Computed values

K5AgTe3 (P-62m) | HSE06@PBE | calculated lowest direct band-gap energy E_dir 1.894 eV
WMo3Te8 (No. 187) | DFT-LDA | calculated lowest direct band-gap energy E_dir 0.955 eV